Q: What does PBEsol + harmonic transition-state theory on rescaled r2SCAN geometries and vibrations give for C diffusing interstitially in cubic rhodium aluminide (space group Pm-3m, No. 221) (remark: not checked against measurements)?
A: The log₁₀[D(100 °C)/(m² s⁻¹)] is -11.9, the log₁₀[D(400 °C)/(m² s⁻¹)] is -9.5, the log₁₀[D(800 °C)/(m² s⁻¹)] is -8.3, the activation energy for diffusion from the Arrhenius slope at 400 °C is 0.42 eV and the log₁₀ of the diffusivity prefactor in m²/s at 400 °C is -6.3.